Compound & System & Functional & Remark & O K-edge XANES peak cross-section (only peak) [Mb] \\
\hline
am-InGaZnO4 & mean spectrum of 8 random O atoms, defect-free, quenched sample 7, 1 eV broadening, energy scale calibrated to ZnO's measured peak & LAK with a full core hole on r²SCAN geometries & not checked against measurements; a learned potential made the glass & 0.88 \\